crystal  space group  system  functional  shortest Ru–Te bond length, q = +1 [Å]  Ru off-site displacement, q = +1 [Å]  shortest Ru–Te bond length, q = 0 [Å]  Ru off-site displacement, q = 0 [Å]  shortest Ru–Te bond length, q = -1 [Å]  Ru off-site displacement, q = -1 [Å]
2H-molybdenum ditelluride  #194  substitutional Ru impurity at the Mo site (Ru_Mo)  DD-RSH-CAM  2.61  0.21  2.58  0.33  2.58  0.34